DFT results

Compound & System & Functional & Remark & Result \\
\hline
freestanding ZrO$_{2}$ membrane with (110) faces and 8 cation layers, derived from the cubic Fm-3m polymorph & pristine surface & LDA on r2SCAN+rVV10 geometries & not checked against measurements; the film left that phase as it relaxed, and what it became depends on the search & slab energy in excess of the bulk crystal divided by the total area of both surfaces 1.473 J m⁻²; ΔE$_{tot}$ w.r.t. the bulk P21/c phase 514.3 meV per cation; magnitude of the vacuum potential step across the slab 0.00 eV \\
a free-standing (011) film of 8 cation layers cut from polar orthorhombic (Pca21) HfO2 & polar axis c, with 2 × (OH⁻ added on the positive face and H⁺ added on the negative face) per 37 Å² cell & PBEsol on r2SCAN+rVV10 geometries & not checked against measurements; includes the effect of the field from its faces' net charge; it may have no barrier to the lower form; only metastable & surface excess energy per unit area relative to the parent crystal and gaseous H$_{2}$O at 0 K, averaged over both sides 1.041 J m⁻²; E$_{rel}$ w.r.t. monoclinic P21/c bulk and H$_{2}$O(g) at 0 K 361.7 meV per cation \\
free-standing (101) slab of tetragonal (P42/nmc) Hf$_{0.5}$Zr$_{0.5}$O$_{2}$ with 3 cation layers & indexed on a 3.6 × 3.6 × 5.2 Å cell, Hf and Zr in alternate planes, in-plane lattice relaxed, with areas as cut, bare & one-shot HSE06 on r2SCAN+rVV10 orbitals and geometries & not checked against measurements; the film left that phase as it relaxed, and what it became depends on the search & slab energy in excess of the bulk crystal divided by the total area of both surfaces 0.913 J m⁻²; ΔE$_{tot}$ w.r.t. the bulk P21/c phase 554.0 meV per cation \\
freestanding 4-cation-layer (-201) slab cleaved from bulk C2/m β-Ga$_{2}$O$_{3}$ & indexed with a = 12.2 Å, b = 3.0 Å, c = 5.8 Å, no adsorbates & r2SCAN on r2SCAN+rVV10 geometries & not checked against measurements; the film left that phase as it relaxed, and what it became depends on the search & slab energy in excess of the bulk crystal divided by the total area of both surfaces 1.100 J m⁻²; energy relative to the bulk β (C2/m) phase 385.0 meV per cation; magnitude of the vacuum potential step across the slab 0.00 eV \\